Computed values

Within MACE-MPA-0+D3(BJ) (machine-learned potential), a neutral O vacancy (V_O) in anatase TiO₂ (space group #141) (30-atom supercell, O-rich conditions) is found to have a ΔEf of 5.03 eV.
A neutral Al vacancy (site 1 of 3) in GaAlN2 (space group P3m1) (48-atom cell, from the pure elements) was studied in PBE+D4 (remark: doubtful: it includes the strain energy of another functional's geometry), where its ΔEf equals 9.16 eV.
A neutral Al vacancy (V_Al) (site 1 of 3) in D023 ZrAl₃ (40-atom supercell, Al-rich conditions) was studied in rev-vdW-DF2 (remark: doubtful: it includes the strain energy of another functional's geometry), where its ΔEf equals 1.90 eV.
A neutral B vacancy (V_B) in AlBN₂ (space group #156) ((0001) biaxial strain ε = -1.6%, 36-atom cell, relative to the pure elements) was studied in GGA-PBEsol, where its ΔEf equals 7.00 eV.
Within GGA-PBEsol, neutral interstitial Cu (Cuᵢ) in CuP₂ (space group #14) (24-atom supercell, P-rich conditions) (remark: doubtful: it includes the strain energy of another functional's geometry) is found to have a ΔEf of 1.89 eV.
A neutral S vacancy (V_S) (next to 3 Ti) in TiMoS₂Se₂ (space group #156) (24-atom cell, chemical potentials of the pure elements) was studied in r2SCAN+D3(BJ), where its ΔEf equals 2.12 eV.
Within GGA-PBEsol, a neutral C interstitial in ZrTiH4 (space group C2/m) (24-atom cell, from the pure elements) is found to have a ΔEf of 1.61 eV.
Within SevenNet-l3i5+D3(BJ) (machine-learned potential), a neutral Hg vacancy (V_Hg) in ordered Hg₀.₂₅Zn₀.₇₅S (space group #115) (biaxially strained by +1.2% in the (001) plane (ordered-cell indices), supercell of 32 atoms, chemical potentials of the pure elements) is found to have a ΔEf of 2.00 eV.
A neutral Se vacancy in Cd3S2Se (space group P3m1) (24-atom cell, from the pure elements) was studied in MACE-MPA-0+D3(BJ) (machine-learned potential), where its ΔEf equals 2.66 eV.
Within PET-MAD-S 1.6 (machine-learned potential), a neutral N vacancy in TaNbN2 (space group P-6m2) (48-atom cell, from the pure elements) is found to have a ΔEf of 1.60 eV.
Within GGA-PBEsol, a neutral Ce vacancy in ceria (CeO2) (space group Fm-3m) (24-atom cell, Ce-rich) is found to have a ΔEf of 17.13 eV.
A neutral Si antisite on the Sn site (Si_Sn) (site 2 of 3) in ordered Si₀.₅Ge₀.₂₅Sn₀.₂₅ (space group #8) (36-atom cell, chemical potentials of the pure elements) was studied in GGA-PBEsol (remark: doubtful: it includes the strain energy of another functional's geometry), where its ΔEf equals 0.08 eV.
A neutral Si vacancy (V_Si) (next to 5 Si and 5 W) in W₂MoSi₆ (space group #12) (27-atom cell, chemical potentials of the pure elements) was studied in vdW-DF-cx (remark: doubtful: it includes the strain energy of another functional's geometry), where its ΔEf equals 3.05 eV.
A neutral V vacancy in VTaC2 (space group R-3m) (28-atom cell, from the pure elements) was studied in GGA-PBE, where its ΔEf equals 4.40 eV.
A neutral N vacancy (V_N) (next to 3 Ga and 1 In) in InGaAlN₃ (space group #156) (24-atom cell, chemical potentials of the pure elements) was studied in PBE+D3(BJ) (remark: doubtful: it includes the strain energy of another functional's geometry), where its ΔEf equals 2.63 eV.
A neutral S vacancy (V_S) (6-fold site) in CuCrS₂ (space group #160) (28-atom cell, chemical potentials of the pure elements) was studied in revPBE (remark: doubtful: it includes the strain energy of another functional's geometry), where its ΔEf equals 1.97 eV.
Within r2SCAN+D4, a neutral Se antisite on the S site (Se_S) (site 3 of 4) in Cd₃Hg₂S₄Se (space group #8) (30-atom cell, chemical potentials of the pure elements) (remark: doubtful: it includes the strain energy of another functional's geometry) is found to have a ΔEf of 0.02 eV.
A neutral Mo interstitial in TaMo3S6Se2 (space group Pm) (24-atom cell, from the pure elements) was studied in optB88-vdW (remark: doubtful: it includes the strain energy of another functional's geometry), where its ΔEf equals 0.92 eV.
Within GGA-PBE, neutral interstitial Li (Liᵢ) in ordered Sn₀.₂₅Ge₀.₇₅ (space group #115) (32-atom supercell, Sn-rich conditions) is found to have a ΔEf of -0.19 eV.
A neutral Si vacancy (V_Si) (site 1 of 3) in ordered Zr₀.₂₅Ti₀.₇₅Si₂ (space group #21) (24-atom cell, chemical potentials of the pure elements) was studied in GGA-PBE, where its ΔEf equals 2.49 eV.
A neutral Zn vacancy (V_Zn) in Be₃ZnO₃Se (space group #6) (32-atom cell, chemical potentials of the pure elements) was studied in PET-MAD-S 1.6 (machine-learned potential), where its ΔEf equals 0.93 eV.
A neutral Ti vacancy (next to 3 C and 3 N) in Ti2CN (space group P-1) (32-atom cell, from the pure elements) was studied in GGA-PBEsol, where its ΔEf equals 6.04 eV.
A neutral O vacancy (V_O) (next to 2 Hf and 1 Ti) in ordered Hf₀.₅Ti₀.₅O₂ (space group #18) (24-atom cell, chemical potentials of the pure elements) was studied in GGA-PBEsol, where its ΔEf equals 6.21 eV.
A neutral C vacancy (V_C) in HfMoCN (space group #156) (36-atom cell, chemical potentials of the pure elements) was studied in GGA-PBE, where its ΔEf equals 0.87 eV.